Simulation summary

Compound, Space group, Case, Functional, Volume [Å³ per atom]
monoclinic Cu2S2SiTe2Zn, "C2, monoclinic", -0.75% equibiaxial strain in (001), vdW-DF-cx, 22.1
orthorhombic Al2AsIn2PSb2, "Fmm2, orthorhombic", under uniaxial strain of +1% in the [100] direction, PET-OMat-S (machine-learned potential), 28.9
orthorhombic Hg2MgS2Te2Zn, "Fmm2, orthorhombic", -, BEEF-vdW, 29.6
monoclinic C3PbSi3Sn, "Pm, monoclinic", +1% equibiaxial strain in (001), PBEsol, 15.9